Simulation summary

Within SOGGA, a (110)-oriented Na2LiCoH6 surface [No. 225] (7.4 Å film) is found to have an ionization energy of 4.28 eV.
a (001)-oriented ScZr2Bi surface [No. 63] (8.5 Å film) was studied in GGA-PBEsol, where its γ_surf equals 1.48 J/m2.
Within LDA, Al replacing Zn (site 3 of 3) in Mg3Cd2Zn3O8 [No. 6] (1 in 6) is found to have a calculated largest spacing between adjacent energy levels near the Fermi level of 0.724 eV and a calculated electronic gap between occupied and empty levels of 0.000 eV.
a (101)-oriented cobalt digermanide surface [No. 140] (5.6 Å film) was studied in PET-OMat-S (machine-learned potential), where its γ_surf equals 0.98 J/m2.